Q: What does HSE12s give for a tetragonal Zn<sub>5</sub>S<sub>2</sub>Te<sub>3</sub>(100) slab [No. 119] (4.1 Å slab) (remark: doubtful: it includes the strain energy of another functional's geometry)?
A: The surface energy γ is 0.25 J/m2.

Q: What does HSE06 give for orthorhombic BaHOBr [No. 62]?
A: The theoretical maximum gap around the Fermi energy is 5.687 eV and the theoretical occupied-unoccupied gap is 5.687 eV.

Q: What does r2SCAN+SOC give for an orthorhombic Au<sub>3</sub>AgSn<sub>2</sub>(010) slab [No. 63] (7.6 Å slab)?
A: The density of electronic states g(E) within roughly 0.2 eV on either side of the Fermi level is 0.378 states/eV per atom.

Task: estimate the HSE06 result for the (010) surface of Ba2BiNbO6 [C2/m] (9.0 Å film).
Answer: average nearest-neighbor distance 2.135 Å, distance between the top and bottom atomic planes of the slab 8.437 Å and shortest nearest-neighbor distance 1.838 Å

Task: estimate the PET-MAD-S 1.6 (machine-learned potential) result for monoclinic Sc<sub>6</sub>Bi<sub>3</sub>TeS<sub>2</sub> [No. 12].
Answer: bulk modulus B<sub>0</sub> 68 GPa

Q: What does SG4 give for a Te atom occupying a Sb lattice site (site 2 of 2) in a sheet of InSbSe (site fraction 1/12) (remark: doubtful: it includes the strain energy of another functional's geometry)?
A: The substitutional energy is 0.51 eV.

Task: estimate the WC result for tetragonal TiMnTe<sub>8</sub> [No. 89].
Answer: density of electronic states g(E) within roughly 0.4 eV on either side of the Fermi level 0.510 states/eV per atom, DOS spin polarization near E<sub>F</sub> 25.98 % and largest single-site spin moment (m<sub>max</sub>) 2.645 Bohr magnetons

Task: estimate the PBEsol result for Ba2Bi2O2Te3 [C2/m].
Answer: E<sub>f</sub> -1.41 eV/atom

Task: estimate the HSE06+D3(BJ) result for a sheet of HfZr2S3Te3 [P1] (1 layer).
Answer: theoretical minimum vertical band gap 0.580 eV

Task: estimate the LDA result for Sb substituting for Fe (15-fold site) in Fe5Si3 [P63/mcm] (1 in 20).
Answer: density of electronic states g(E) within roughly 0.4 eV on either side of the Fermi level 0.973 states/eV per atom, DOS spin polarization near E<sub>F</sub> -28.60 % and largest single-site spin moment (m<sub>max</sub>) 1.693 Bohr magnetons

Task: estimate the mBEEF result for a hexagonal VMo<sub>2</sub>CrN<sub>4</sub>(11-20) slab [No. 187] (5.5 Å slab).
Answer: workfunction 4.12 eV

Q: What does r2SCAN give for an orthorhombic Ba<sub>3</sub>Au<sub>4</sub>(100) slab [No. 71] (10.9 Å slab)?
A: The average nearest-neighbor distance is 3.064 Å, the distance between the top and bottom atomic planes of the slab is 8.968 Å and the shortest nearest-neighbor distance is 2.753 Å.